Simulation summary

rock-salt ZrN [Fm$\bar{3}$m], Hf incorporated on the Zr sublattice, substitution level 1/16 | vdW-DF-C09 | density of states within about 0.4 eV of the Fermi energy 0.314 states/eV per atom
Bi3SbSeTe5 [Cm], sheet, 2 layers | PBE+D3(BJ) | harmonic average of the effective mass of holes over crystal directions 0.284 m0